Computed values

ordered YTe0.25Se0.75At (space group Cm, No. 8) | r2SCAN+D3(BJ) (remark: doubtful: two programs disagree under rVV10) | calculated band gap 2.1 eV
CsLiS2Zn (space group I-4m2, No. 119) | PBEsol+U | calculated band gap 2.8 eV